Calculated properties

## Sc–F–Sc complex (3-fold coordinated F) in 2.3-nm-thick HfO2 on top of 1-nm-thick SiO2 with a dipole potential step of +0.2 V
HSE06 trap levels in a Markov noise model with charge-sheet steps results
random telegraph noise as log₁₀(RTN/µV): 2.00